{"formula": "wurtzite AlN", "case": "Ti–C defect pair (Ti_Al–C_N), charge -1, spin 1/2, about Cs symmetry, nucleus: Ti with 1 C at 1.93 Å and 3 N at 2.02 to 2.10 Å, part of the defect and with the most spin", "xc": "HSE06", "remark": "transition-metal guests' couplings missed their lab check; the orbital term is left out, and may be large", "axial component of the ⁴⁷Ti hyperfine tensor, (A∥ − a_iso)/2 [MHz]": 15.4}
{"formula": "rutile TiO2", "sg": "P42/mnm", "case": "Tc on Ti's site, charge -1, spin 1, about D2h symmetry, nucleus: Ti with 6 O at 1.93 to 1.99 Å, 3.58 Å from the atom with the most spin, mean of 4 alike", "xc": "HSE06", "remark": "hardly checked against measurements for such a metal; the orbital term is left out, and may be large", "axial component of the ⁴⁷Ti hyperfine tensor, (A∥ − a_iso)/2 [MHz]": -0.26}